First-principles data

Mo at the Σ11 (113)[1-10] symmetric tilt grain boundary in fcc Cu, one solute atom per 0.85 nm²; DFT-r2SCAN (remark: not checked against measurements); solute segregation energy at the as-cleaved fracture surface, no redistribution to more stable sites, relative to a substitutional site in bulk Cu (negative means attraction to the surface) 0.40 eV